[DFT-r2SCAN] rutile-like CoC₄N₆: shear modulus G = 11.8 GPa, Young's modulus = 29.3 GPa, Poisson ratio = 0.24, density = 2.02 g/cc, bulk modulus of elasticity = 8.1 GPa, A_U = 12
[DFT-r2SCAN] LaNi₃In₆ (Pmmn): shear modulus G = 44.3 GPa, Young's modulus = 113 GPa, Poisson ratio = 0.28, density = 8.28 g/cc, bulk modulus of elasticity = 84.6 GPa, A_U = 0.20
[DFT-r2SCAN] CaSnWO₆ (P-31c): shear modulus G = 50.0 GPa, Young's modulus = 130 GPa, Poisson ratio = 0.30, density = 6.07 g/cc, bulk modulus of elasticity = 92.7 GPa, A_U = 0.94
[DFT-r2SCAN] LaIr₃Ga₂ (P6/mmm): shear modulus G = 91.0 GPa, Young's modulus = 234 GPa, Poisson ratio = 0.29, density = 13.4 g/cc, bulk modulus of elasticity = 182 GPa, A_U = 0.07
[DFT-r2SCAN] La₂IrPd₃Si₄ (P-4m2): shear modulus G = 50.3 GPa, Young's modulus = 134 GPa, Poisson ratio = 0.33, density = 8.26 g/cc, bulk modulus of elasticity = 133 GPa, A_U = 1.6
[DFT-r2SCAN] Sr₆Cu(CN₂)₂N₃ (P2₁/c): shear modulus G = 28.7 GPa, Young's modulus = 74.7 GPa, Poisson ratio = 0.30, density = 4.24 g/cc, bulk modulus of elasticity = 62.6 GPa, A_U = 0.33
[DFT-r2SCAN] Sr2PtN2 (I4/mmm): shear modulus G = 43.2 GPa, Young's modulus = 109 GPa, Poisson ratio = 0.27, density = 6.94 g/cc, bulk modulus of elasticity = 76.3 GPa, A_U = 0.56
[DFT-r2SCAN] Nb₆MoPt (I4/mmm): shear modulus G = 66.9 GPa, Young's modulus = 181 GPa, Poisson ratio = 0.35, density = 10.2 g/cc, bulk modulus of elasticity = 204 GPa, A_U = 0.06
[DFT-r2SCAN] La₂CuZn₃Al₄ (P-4m2): shear modulus G = 47.6 GPa, Young's modulus = 119 GPa, Poisson ratio = 0.25, density = 5.46 g/cc, bulk modulus of elasticity = 80.8 GPa, A_U = 0.18
[DFT-r2SCAN] MgIrNbO6 (P42nm): shear modulus G = 90.5 GPa, Young's modulus = 235 GPa, Poisson ratio = 0.30, density = 6.74 g/cc, bulk modulus of elasticity = 193 GPa, A_U = 1.4
[DFT-r2SCAN] delafossite YCuO2 (R-3m): shear modulus G = 36.5 GPa, Young's modulus = 99.9 GPa, Poisson ratio = 0.37, density = 5.00 g/cc, bulk modulus of elasticity = 124 GPa, A_U = 3.5
[DFT-r2SCAN] Y₂ZnSi₃ (Imm2): shear modulus G = 64.8 GPa, Young's modulus = 159 GPa, Poisson ratio = 0.22, density = 4.74 g/cc, bulk modulus of elasticity = 92.8 GPa, A_U = 0.27
[DFT-r2SCAN] MgHfIr₂ (Fm-3m): shear modulus G = 108 GPa, Young's modulus = 276 GPa, Poisson ratio = 0.27, density = 15.3 g/cc, bulk modulus of elasticity = 203 GPa, A_U = 0.07
[DFT-r2SCAN] La₂W₂Si₂C (C2/m): shear modulus G = 68.0 GPa, Young's modulus = 172 GPa, Poisson ratio = 0.27, density = 8.69 g/cc, bulk modulus of elasticity = 119 GPa, A_U = 0.71
[r2SCAN+rVV10] Cs₁₁RbO₃ (Pmn2₁): shear modulus G = 0.8 GPa, Young's modulus = 2.2 GPa, Poisson ratio = 0.35, density = 2.55 g/cc, bulk modulus of elasticity = 2.5 GPa, A_U = 0.43
[DFT-r2SCAN] TiRhZn₂ (Pmmn): shear modulus G = 62.9 GPa, Young's modulus = 166 GPa, Poisson ratio = 0.32, density = 8.27 g/cc, bulk modulus of elasticity = 154 GPa, A_U = 0.35
[DFT-r2SCAN] Sc₃NbMn₈ (P1): shear modulus G = 61.2 GPa, Young's modulus = 141 GPa, Poisson ratio = 0.15, density = 5.65 g/cc, bulk modulus of elasticity = 68.1 GPa, A_U = 0.07
[r2SCAN+U] Fe₂OF₂ (C2/c): shear modulus G = 26.1 GPa, Young's modulus = 72.7 GPa, Poisson ratio = 0.39, density = 4.69 g/cc, bulk modulus of elasticity = 107 GPa, A_U = 0.62
[DFT-r2SCAN] Nb₄C₂BiS (P-6m2): shear modulus G = 64.8 GPa, Young's modulus = 172 GPa, Poisson ratio = 0.33, density = 8.65 g/cc, bulk modulus of elasticity = 165 GPa, A_U = 0.05
[DFT-r2SCAN] CaCu₂Ga (R-3m): shear modulus G = 33.5 GPa, Young's modulus = 85.6 GPa, Poisson ratio = 0.28, density = 5.20 g/cc, bulk modulus of elasticity = 59.4 GPa, A_U = 2.6
[DFT-r2SCAN] VPd₅Au₄ (P4/mmm): shear modulus G = 47.1 GPa, Young's modulus = 129 GPa, Poisson ratio = 0.37, density = 14.4 g/cc, bulk modulus of elasticity = 169 GPa, A_U = 0.91
[DFT-r2SCAN] Sc₄CuAu₂Zn (R-3m): shear modulus G = 44.5 GPa, Young's modulus = 117 GPa, Poisson ratio = 0.31, density = 7.85 g/cc, bulk modulus of elasticity = 103 GPa, A_U = 0.64
[DFT-r2SCAN] LaRhIrSi₂ (I-4m2): shear modulus G = 96.4 GPa, Young's modulus = 236 GPa, Poisson ratio = 0.22, density = 9.23 g/cc, bulk modulus of elasticity = 137 GPa, A_U = 0.54
[DFT-r2SCAN] AgGaGeS4 (P1): shear modulus G = 16.7 GPa, Young's modulus = 43.2 GPa, Poisson ratio = 0.29, density = 3.90 g/cc, bulk modulus of elasticity = 33.7 GPa, A_U = 0.91; vs expt.: AgGaGeS4 (Fdd2): density 3.97 g/cm³ (X-ray density, X-ray diffraction)